First-principles data

Crystal	System	Method	Remark	Result
SiH2F2(ads) → SiH2F(ads) + F(ads) on the Ir(211) surface	-	harmonic transition-state theory on RPBE//rev-vdW-DF2	it probably has a faster way to split; the reactant is unbound in this method, so this means little	log10 of the forward rate constant in s⁻¹ at 200 °C 3.6; log10 of the forward rate constant in s⁻¹ at 300 °C 5.0; log10 of the forward rate constant in s⁻¹ at 400 °C 6.0
the reaction C2H5* + O* → CH3CH* + OH* on Ru(10-11)	-	harmonic transition-state theory on r²SCAN+rVV10//rev-vdW-DF2	the same calculation in rev-vdW-DF2 missed its lab check on barriers	log10(k_f/s⁻¹) at 200 °C, per site at unit coverages 0.8; log10(k_f/s⁻¹) at 300 °C, per site at unit coverages 3.0; log10(k_f/s⁻¹) at 400 °C, per site at unit coverages 4.5; log10(k_rev/s⁻¹) at 300 °C, per site at unit coverages 2.8
acetylacetonate ligand transfer to the Al/Rh-terminated RhAl(110) surface (Al(C2H5)(acac)* → Al(C2H5)* + acac*)	acac: acetylacetonate	harmonic transition-state theory on RPBE//rev-vdW-DF2	the surface itself rearranges; DFT didn't follow the whole path	log10 of the forward rate constant in s⁻¹ at 200 °C 1.8; log10 of the forward rate constant in s⁻¹ at 300 °C 3.8; log10 of the forward rate constant in s⁻¹ at 400 °C 5.3; log10(k_rev/s⁻¹) at 300 °C, per site at unit coverages 7.3
the reaction H2O* + Br* → HBr* + OH* on Mo(110)	-	harmonic transition-state theory on RPBE//rev-vdW-DF2	-	log10(k_f/s⁻¹) at 200 °C, per site at unit coverages -1.4; log10(k_f/s⁻¹) at 300 °C, per site at unit coverages 1.1; log10(k_f/s⁻¹) at 400 °C, per site at unit coverages 2.8; log10(k_rev/s⁻¹) at 300 °C, per site at unit coverages 12.1
reaction Si2H6* + Cl* → SiH3SiH2* + HCl* on Rh(111) precovered with 6.0 Cl per nm²	surface cell area 1.01 nm²	harmonic transition-state theory on r²SCAN+rVV10//rev-vdW-DF2	the same calculation in rev-vdW-DF2 missed its lab check on clean surfaces' barriers; it may split as it lands; the path may rise further; only an estimate, as no saddle converged; the slab's lower magnetic state isn't used	log10(k_f/s⁻¹) at 200 °C, per site at unit coverages 8.6; log10(k_f/s⁻¹) at 300 °C, per site at unit coverages 9.1; log10(k_f/s⁻¹) at 400 °C, per site at unit coverages 9.4
reaction Ni(tmeda)Cl2* + SiH3* → Ni(tmeda)Cl* + SiH3Cl* on Ni-terminated δ-Ni2Si(100) (axes b < a < c)	tmeda: tetramethylethylenediamine	harmonic transition-state theory on r²SCAN+rVV10//rev-vdW-DF2	the same calculation in rev-vdW-DF2 missed its lab check on barriers	log10(k_f/s⁻¹) at 200 °C, per site at unit coverages 1.7; log10(k_f/s⁻¹) at 300 °C, per site at unit coverages 3.8; log10(k_f/s⁻¹) at 400 °C, per site at unit coverages 5.3; log10(k_rev/s⁻¹) at 300 °C, per site at unit coverages -3.5